With transition-state theory on HSE06-D3(BJ)//r2SCAN+rVV10, we obtain for the reaction [C2H3O2]* + Ru(EtCp)(NC4H4) → EtCp* + [C2H3O2]Ru(NC4H4) (Ru(EtCp)(NC4H4) = (ethylcyclopentadienyl)(pyrrolyl)ruthenium) at a full inhibitor layer of acetic acid (bound by AcOH + OH* → C2H3O2* + H2O; 0.7 per nm²) on amorphous SiO2 with a methylated surface, used as a model of SiOCH, having 2.8 Si-CH3 and 1.4 OH per square nanometer (1.45 nm² cell, gas at 10 Pa) (remark: not checked against measurements; a higher saddle may lie on the way; from a constrained structure, not a true saddle; one patch of a glass that a learned potential made; the by-product is still bonded; the constraint may raise the top; the slab may have a lower form; with estimated vibrations) a log10(r_net / s⁻¹) per site at 150 °C, competing reactions neglected of -41.7, a log10(r_net / s⁻¹) per site at 250 °C, competing reactions neglected of -34.1 and a log10(r_net / s⁻¹) per site at 350 °C, competing reactions neglected of -29.0.